Q: What does HSE06 on r2SCAN geometries give for a Zn atom (bonded to 4 O; 2.83 Å from the defect) at an O vacancy (charge +2; the missing O was bonded to 2 Ga and 1 Zn; nearest metals Ga at 1.6 Å, Ga at 2.4 Å, Zn at 2.8 Å, Ga at 3.4 Å and Ga at 3.6 Å) in amorphous ternary oxide containing gallium and zinc in a mole ratio of 5 to 1 (remark: such values missed their lab check; a learned potential made the glass)?
A: The quadrupole coupling C_Q of ⁶⁷Zn is 30.0 MHz.

Q: What does HSE06 give for the O-site F dopant in amorphous InGaZnO (In/Ga/Zn = 5/1/3) (remark: a learned potential made the glass; not checked against measurements; some sites trap no further electrons; some of its traps are shallow in r2SCAN, and may ionise in a larger cell)?
A: The standard deviation over sites of the transition level (+1/-1) is 0.26 eV.

Task: estimate the LDA on r2SCAN+rVV10 geometries result for a short-circuited Ru(0001)/ZrO2(111)/Ru(0001) capacitor with a polar Pca2_1 film (6 cation planes thick, hcp Ru strained to fit the film, abrupt single-domain model, polarization counted from cubic fluorite, with 1 O added for each outermost cation at its top interface, at the top electrode) (remark: the same calculation in r2SCAN+rVV10 missed its lab check; includes any change in the interface's bonding).
Answer: change in the electron barrier on polarization switching (pointing away from the electrode minus toward it) 0.29 eV

Q: What does LAK on r2SCAN geometries give for an O atom (bonded to 2 Ga and 1 Zn; 2.10 Å from the defect) at interstitial H (charge +1; as a hydroxyl; nearest metals Zn at 2.4 Å, Ga at 2.4 Å, Zn at 2.4 Å, Ga at 2.6 Å and Zn at 3.0 Å) in amorphous Ga-Zn oxide (Ga:Zn = 1:1) (remark: such values missed their lab check; a learned potential made the glass)?
A: The quadrupole coupling C_Q of ¹⁷O is 4.01 MHz.

Task: estimate the harmonic transition-state theory on RPBE//rev-vdW-DF2 result for the elementary step Si3H8* → SiH3SiHSiH3* + H* on RuSi(110) (CsCl structure, Ru/Si termination) precovered with 14.4 Si nm⁻² (lateral cell area: 0.97 nm²) (remark: the surface itself rearranges).
Answer: log10 of the backward rate constant in s⁻¹ (300 °C, per site at unit coverages) 2.8 and log10 of the reaction probability per collision from the gas (300 °C) -12.7

Q: What does r2SCAN with semicore states give for a Ga atom (bonded to 6 O at 1.92 to 2.09 Å) in a-InGaZnO (In:Ga:Zn = 2:3:1) (quenched structure 4, no defects) (remark: such values missed their lab check; a learned potential made the glass)?
A: The quadrupole coupling C_Q of ⁷¹Ga is -12.0 MHz.

Task: estimate the PBEsol on rescaled r2SCAN geometries result for one Ar atom captured by the Si monovacancy in RhSi (Pnma, No. 62) (Ar coordination: 6 Rh + 4 Si) (remark: not checked against measurements; the small cell strains the interstitial, raising its energy).
Answer: binding energy of interstitial Ar to the vacancy (positive if they attract, without zero-point energy) 4.69 eV and binding energy of interstitial Ar to the vacancy (positive if they attract, with zero-point energy from r2SCAN) 4.69 eV

Q: What does HSE06 give for interstitial Co in cubic Sc2O3 (Ia-3) (remark: a lower state may be missing; less sure for a partly filled d or f shell; a charge may not be stable; the host's gap may be too narrow; this method missed its lab check)?
A: The transition level above valence band (-1/-2) is 5.63 eV and the transition level below conduction band (-1/-2) is 0.09 eV.

Q: What does RPBE give for C diffusion along the Σ19 (331)[1-10] symmetric tilt grain boundary in fcc Cu (remark: the same calculation in r2SCAN missed its lab check)?
A: The migration barrier of the interstitial C (along [1-10]) is 0.32 eV and the migration barrier of the interstitial C (along [11-6]) is 1.29 eV.

Q: What does HISS give for an AsGaIn≡As• centre near the interface of Al2O3 on As-terminated In0.5Ga0.5As(001) (1.4 Å into the In0.5Ga0.5As from interface 2, the lower As-terminated (001) face of In0.5Ga0.5As against Al2O3, total charge -1, reaction: As-H → H in one of that atom's back bonds) (remark: one path at one site in one model; an end point may not be fully relaxed; not checked against measurements)?
A: The energy of the final state relative to the neutral passivated site alone and an electron at the conduction edge of In0.5Ga0.5As is 1.16 eV.

Task: estimate the HSE06 on r2SCAN+rVV10 geometries result for bilayer MoSi2N4 in the parallel AbBcBbA BcCaCcB configuration (compressive normal stress of 8 GPa across the layers, letters run bottom to top, capital letters denote anions) (remark: not checked against measurements).
Answer: calculated band gap 1.92 eV

Q: What does RPBE ΔSCF on r2SCAN+rVV10 geometries give for a C atom (bonded to 3 H and N; one of 4 alike) of intact adsorbed SiH2(NMe2)2 on clean Mo(110) surface (θ = 0.89 nm⁻²) (remark: its lab check passed, but had no case like this)?
A: The core-level C 1s binding energy (from the Fermi level, calibrated to one measured line) is 285.81 eV.

Q: What does RPBE//r2SCAN+rVV10 give for the reaction Zr(HCOO)2* + F* + HCOOH(g) → Zr(HCOO)3* + HF(g) at a top Zr atom (originally bonded to 6 F; already out on the surface, 6.4 Å from its lattice site) on m-ZrO2(-111) fluorinated to 18.0 F per nm² (with surface reconstruction, 1.33 nm² surface cell) (remark: not checked against measurements; includes a rearrangement of the surface; the surface has many rebuilt forms, and lower ones may exist; the surface is metastable, as it has a lower form)?
A: The reaction energy of the ligand's uptake is 0.64 eV.

Q: What does r2SCAN with semicore states give for an O atom (bonded to 1 In and 2 Zn at 1.87 to 2.05 Å) in amorphous ternary oxide containing indium and zinc in a mole ratio of 2 to 1 (quenched structure 6, no defects) (remark: such values missed their lab check; a learned potential made the glass)?
A: The quadrupole coupling C_Q of ¹⁷O is -4.59 MHz.

Q: What does rev-vdW-DF2//r2SCAN+rVV10 give for the etch step H2O2(g) → H2O (near the surface, with no covalent bond to it) + O (on a further Ge and its neighbour Ge), with the surface's Ge-Ge and Ge-Ge parted (the first reaction of H2O2 near the Ge-Ge back bond of (*Ge)(*Si)(*SiH)GeH) on (100) surface of Si0.5Ge0.5 in the 2×1 reconstruction with one H at each end of every dimer (near the site: one Ge that starts bonded to Si at 2.38, Ge at 2.44, Ge at 2.44 and Ge at 2.46 Å, 1.22 nm² cell) (remark: r2SCAN+rVV10 missed its lab check on barriers; another bond may react more easily; one random arrangement of the alloy)?
A: The activation barrier (from the adsorbed state) is 0.53 eV, the transition-state energy (relative to the separated reactants) is 0.26 eV, the reverse barrier is 1.90 eV and the overall barrier (largest rise from any state to a later one) is 0.53 eV.

Task: estimate the r2SCAN+rVV10 result for a Ni atom (in C5H7NiO2; bonded to 2 O, and to 2 O of the surface) of the adsorbed product of the step O-H* + Ni(acac)2 → O-Ni(acac)* + Hacac on α-cristobalite SiO2(101) surface with 4.9 single silanol groups per nm² (θ = 0.61 nm⁻²) (remark: the product may have lower forms).
Answer: shortest bond length Ni-O 1.91 Å, longest bond length Ni-O 1.93 Å, shortest bond length Ni-O (to the surface) 1.83 Å, longest bond length Ni-O (to the surface) 2.09 Å and height above the adsorbate-free surface's top heavy atom 0.9 Å

Task: estimate the r²SCAN result for Al_Sn in cassiterite (SnO2) (net magnetization 1 μB (q = 0), 0 μB (q = -1)) (remark: this method missed its lab check).
Answer: transition level above valence band (0/-1) 0.20 eV and transition level below conduction band (0/-1) 1.58 eV

Q: What does r2SCAN on HSE06 geometries give for Pb_Ga in hexagonal GaN (charge 0, spin 1/2, about C3v symmetry, nucleus: Ga with 4 N at 1.92 to 1.95 Å, 1.92 Å from the atom with the most spin, mean of 3 alike) (remark: the isotropic part lacks core polarization; in a test radical the isotropic part was over 25% off the all-electron value)?
A: The isotropic ⁶⁹Ga hyperfine coupling a is -20.0 MHz and the axial ⁶⁹Ga hyperfine coupling b (A∥ = a + 2b) is 0.81 MHz.

Q: What does optB88-vdW//rev-vdW-DF2 give for boron-assisted abstraction IrCl(CO)3* + B* → Ir(CO)3* + BCl* on Ir(111) precovered with 21.3 B per nm² (lateral cell area: 1.03 nm²) (remark: the same calculation in rev-vdW-DF2 missed its lab check on clean surfaces' barriers; the search may have missed a lower arrangement of the layer)?
A: The energy of the transition state less that on the clean surface, both relative to the gas is 1.69 eV.

Q: What does r²SCAN give for carbon in place of silicon close to where SiO2 meets the polar surfaces of the 4H polytype of SiC (a-SiO2/4H-SiC(000-1) C-face, interface 2, 5.2 Å into the a-SiO2, site bonded to 4 O) (remark: one site in one model; one charge is only metastable; the same calculation in HSE06 missed its lab check)?
A: The transition level above valence band of 4H-SiC (+1/0) is -0.52 eV and the transition level above valence band of 4H-SiC (0/-1) is 4.60 eV.

Q: What does HSE06 give for Ag on Zn's site next to interstitial H in wurtzite ZnO (P63mc) (charge +1, spin 1/2, about Cs symmetry, nucleus: O with 4 Zn at 1.99 to 2.00 Å, 2.99 Å from the atom with the most spin) (remark: sensitive to the k-mesh)?
A: The isotropic ¹⁷O hyperfine coupling a is -3.75 MHz, the axial ¹⁷O hyperfine coupling b (A∥ = a + 2b) is -1.72 MHz, the quadrupole coupling eQVzz/h of ¹⁷O is -0.64 MHz, the field-gradient asymmetry η is 0.88, the net spin on the atom (in its Voronoi cell) is 0.009 electrons and the net s spin on the atom (in its PAW sphere) is 0.001 electrons.

Task: estimate the r2SCAN+rVV10 result for a surface Hf atom (bonded to 6 O and H; 1.4 Å below the adsorbate-free surface's top heavy atom; one of 3 alike) beside intact adsorbed Si2H6 on bare (-111) surface of monoclinic HfO2 (θ = 0.76 nm⁻²) (remark: at best metastable, as a reacted form is lower).
Answer: shortest bond length Hf-O 2.09 Å, longest bond length Hf-O 2.15 Å and bond length Hf-H 2.17 Å

Task: estimate the PBEsol on rescaled r2SCAN geometries result for a freestanding (10-10) thin film (t = 1.2 nm) of Al3Ir (P63/mmc, No. 194) (10 atomic planes, top and bottom surfaces terminated by aluminum) (remark: partly reconstructed from the ideal cut).
Answer: density of states at the Fermi level 0.347 states/(eV atom)

Task: estimate the PBEsol result for Zn_i in B1 MgO (uncharged).
Answer: on-site force constant of Zn (softest direction) 11.1 eV/Å², on-site force constant of Zn (intermediate direction) 11.1 eV/Å² and on-site force constant of Zn (stiffest direction) 22.4 eV/Å²